Computed values

Crystal & Space group & System & Theory & Vertical relaxation of surface palladium (negative towards the centre of the slab) [angstrom] \\
\hline
Y$_2$PdAu & P2$_1$/m & (10$\bar{1}$) face, outermost layer Pd, subsurface Y & r2SCAN & -0.36 \\